DFT results

Compound; Symmetry; Case; Method; Remark; Result
ordered Si0.5Ge0.25Sn0.25; Pm; +3% (010) biaxial strain; DFT-r2SCAN; -; "E(ε) − E(0) 20.58 meV atom⁻¹; average in-plane normal stress (+ tensile, − compressive) 4.379 GPa"
Ge3S3Sb2Te3; Cm; +1.5% (100) biaxial strain; SevenNet-l3i5 (machine-learned potential); -; "E(ε) − E(0) 1.998 meV atom⁻¹; average in-plane normal stress (+ tensile, − compressive) 0.726 GPa"
GaIn2P3; P3m1; +2% (0001) biaxial strain; MACE-MPA-0 (machine-learned potential); -; "E(ε) − E(0) 8.063 meV atom⁻¹; average in-plane normal stress (+ tensile, − compressive) 2.534 GPa"
Mn2PdZn; P4/mmm; +2.4% equibiaxial strain in (001), other strain components zero; PET-OMat-S (machine-learned potential); not the ground state; "E(ε) − E(0) 10.91 meV atom⁻¹; average in-plane normal stress (+ tensile, − compressive) 4.620 GPa"
O4Y2Zn; R3m; -4.5% equibiaxial strain in (11-20), other strain components zero; DFT-PBE; -; "E(ε) − E(0) 50.75 meV atom⁻¹; average in-plane normal stress (+ tensile, − compressive) -13.19 GPa"
CdZnSeTe; P3m1; +3% biaxial strain in the (10-10) plane; PET-OMat-S (machine-learned potential); -; "E(ε) − E(0) 12.33 meV atom⁻¹; average in-plane normal stress (+ tensile, − compressive) 2.144 GPa"
Mg2TlInH6; P4/mmm; +2.4% biaxial strain in the (100) plane; PET-OMat-S (machine-learned potential); -; "E(ε) − E(0) 3.140 meV atom⁻¹; average in-plane normal stress (+ tensile, − compressive) 1.519 GPa"
alpha-quartz O2Si; P3121; under uniaxial strain of +1% in the [0001] direction; DFT-PBE; -; "E(ε) − E(0) 0.400 meV atom⁻¹; uniaxial stress (tension positive) 1.013 GPa"
CoAl5; P2/m; +1% biaxial strain in the (001) plane; PET-OMat-S (machine-learned potential); -; "E(ε) − E(0) 1.123 meV atom⁻¹; average in-plane normal stress (+ tensile, − compressive) 1.191 GPa"
MnN2Si; Pna21; shear strain of +4.5% between the [100] and [001] directions; MACE-MPA-0 (machine-learned potential); -; "E(ε) − E(0) 3.410 meV atom⁻¹; τ 2.220 GPa"
Al5As5In2Sb2; R3m; -1% (0001) biaxial strain; PET-OMat-S (machine-learned potential); -; "E(ε) − E(0) 1.979 meV atom⁻¹; average in-plane normal stress (+ tensile, − compressive) -1.206 GPa"
Co2Fe5Ni3; P2/m; under uniaxial strain of -2% in the [010] direction; MEAM (force field); -; "E(ε) − E(0) 3.352 meV atom⁻¹; uniaxial stress (tension positive) -4.915 GPa"
4H-SZn; -; +1.6% (0001) biaxial strain; DFT (LDA); -; "E(ε) − E(0) 5.025 meV atom⁻¹; average in-plane normal stress (+ tensile, − compressive) 2.631 GPa"
Al6PAs3Sb2; Pmm2; +1.2% uniaxial strain along [010]; MACE-MPA-0+D3(BJ) (machine-learned potential); -; "E(ε) − E(0) 0.885 meV atom⁻¹; uniaxial stress (tension positive) 0.976 GPa"
Cd2STe; P3m1; +2% biaxial strain in the (0001) plane; DFT (LDA); -; "E(ε) − E(0) 5.926 meV atom⁻¹; average in-plane normal stress (+ tensile, − compressive) 1.613 GPa"
MgO3Zr; Cm; -3.6% (001) biaxial strain; rigid-ion Morse (force field); -; "E(ε) − E(0) 28.02 meV atom⁻¹; average in-plane normal stress (+ tensile, − compressive) -10.56 GPa"
CdS; P63/mmc; +1% (11-20) biaxial strain; PBEsol+D3; -; "E(ε) − E(0) 1.546 meV atom⁻¹; average in-plane normal stress (+ tensile, − compressive) 1.265 GPa"
ordered Cd0.5Zn0.5S; P3m1; +2% (0001) biaxial strain; Stillinger-Weber (force field); -; "E(ε) − E(0) 8.409 meV atom⁻¹; average in-plane normal stress (+ tensile, − compressive) 2.975 GPa"
FeO4S; Pnma; +3% [001] uniaxial strain, lateral dimensions fixed; MACE-MPA-0 (machine-learned potential); -; "E(ε) − E(0) 3.141 meV atom⁻¹; uniaxial stress (tension positive) 2.587 GPa"
Ge2Bi2Te5; Cm; -1% biaxial strain in the (010) plane; DFT-PBEsol; -; "E(ε) − E(0) 1.804 meV atom⁻¹; average in-plane normal stress (+ tensile, − compressive) -0.886 GPa"
L12 Fe3Ni; Pm-3m; -1.2% biaxial strain in the (111) plane; EAM (force field); -; "E(ε) − E(0) 5.203 meV atom⁻¹; average in-plane normal stress (+ tensile, − compressive) -6.986 GPa"
MgO6Sn5; P4mm; -0.75% (001) biaxial strain; PBE+D3(BJ); -; "E(ε) − E(0) 1.160 meV atom⁻¹; average in-plane normal stress (+ tensile, − compressive) -1.293 GPa"
Al3Ga2N6Y; P3m1; +3% equibiaxial strain in (11-20), other strain components zero; PET-OMAD-S (machine-learned potential); -; "E(ε) − E(0) 25.20 meV atom⁻¹; average in-plane normal stress (+ tensile, − compressive) 10.72 GPa"
Ge3Si; P-4m2; -0.75% uniaxial strain along [100]; Tersoff (force field); -; "E(ε) − E(0) 0.559 meV atom⁻¹; uniaxial stress (tension positive) -1.086 GPa"